First-principles data

B22Si4Ti13 (Pmmm) | PBEsol | modulus of rigidity: 224 GPa | tensile modulus: 510 GPa
ordered Ta0.5Nb0.5Si2 (Amm2) | r2SCAN+rVV10 | modulus of rigidity: 87 GPa | tensile modulus: 223 GPa